| formula | space group | case | method | electronic density of states near the Fermi level (within about 0.4 eV) [states/eV per atom] |
|---|---|---|---|---|
| Sr2Au4InSi3 | #115 | - | DFT (PBEsol) | 0.384 |
| SrNi4Ga2 | #140 | - | MS0 | 0.786 |
| BaAg2BiP | #129 | Mg_Ag center (4-fold site), sublattice concentration 1/16 | DFT (PBEsol) | 0.227 |
| Zr4C2N | #65 | - | optB88-vdW | 0.343 |